crystal  symmetry  theory  ΔE_f [eV/atom]
triclinic BaBi2OF10  P-1  r²SCAN+rVV10  -2.44